Simulation summary

When near-interfacial V_O in an amorphous Al2O3/SiO2 bilayer, both layers amorphous (at a depth of 5.2 Å in amorphous Al2O3 from interface 1) is calculated with HISS (remark: one site in one model; a metastable level in HSE06; the glass itself may hold the carrier; the same calculation in HSE06 missed its lab check), the transition level above valence band of amorphous Al2O3 (0/-1) is 6.14 eV and the transition level above valence band of amorphous Al2O3 (-1/-2) is 5.58 eV.